First-principles data

monoclinic HfO2 [#14], Au_Hf, charge -3, atom: Hf with 7 O at 1.96 to 2.37 Å and 1 Au at 2.81 Å, 2.8 Å from the defect by r2SCAN -> Bader charge of Hf (ground state) 2.60 e, change in the Bader charge of Hf (from the perfect crystal) -0.05 e